Calculated properties

Crystal	Symmetry	Theory	Remark	Result
trigonal HgZn2Se2Te	P3m1	r2SCAN+rVV10	-	hole effective mass (harmonic mean over directions) 0.139 m₀
rhombohedral AcFBrI	R3m	TASK	doubtful	hole effective mass (harmonic mean over directions) 1.145 m₀
monoclinic ThSe2Cl2	C2/m	MGGAC	doubtful	hole effective mass (harmonic mean over directions) 1.290 m₀
ZnWO4	P2/c	r2SCAN	doubtful	hole effective mass (harmonic mean over directions) 1.617 m₀
monoclinic InGaAl4Sb4As2	Cm	r2SCAN	-	hole effective mass (harmonic mean over directions) 0.142 m₀; ΔE_mix vs. Cm InGaAl4Sb6 and Cm InGaAl4As6 34.08 meV atom⁻¹
monoclinic SrSbS2I	P2_1/m	r2SCAN	-	hole effective mass (harmonic mean over directions) 0.762 m₀
monoclinic Na2LaSbS4	P2/m	r2SCAN+D3(BJ)-ATM	-	hole effective mass (harmonic mean over directions) 0.517 m₀
trigonal Ba4Al3InSn4H4	P3m1	PBEsol	doubtful: two programs disagree under PBEsol	hole effective mass (harmonic mean over directions) 0.150 m₀